According to DFT (PBEsol), Sb incorporated on the S sublattice (SbS) (site 1 of 3) in ordered ZnS0.5Se0.5 (Pm) (substitution level 1/6) (remark: doubtful) has a net spin moment of the cell of 0.333 μB and a largest spin moment on one atom of 0.081 μB.

At the DFT (r2SCAN) level, a neutral Ca-on-W antisite defect (CaW) in strontium calcium tungsten nitride (Sr2CaWN4) (Pmn21) (32-atom host supercell) shows a net spin moment of the cell of 4 μB.